Calculated properties

We ran vdW-DF3-opt2 on Zr2Pd2InSb in I-42d and found that its atomic volume is 21 Å³ per atom.